Calculated properties

- Tb3Ca2Te6 (space group C2/m): r²SCAN plasma energy in r2SCAN 2.63 eV, resistivity at 300 K of a square wire 8 nm wide in r2SCAN 83.2 μΩ cm, phonon-limited resistivity at 77 K by Ziman's formula in r2SCAN 7.59 μΩ cm, Drude lifetime of the electrons at 300 K in r2SCAN 18.5 fs, rise of the phonon-limited resistivity with temperature at 300 K in r2SCAN 0.347 % per K, ratio of the highest to the lowest resistivity by direction in r2SCAN 1.21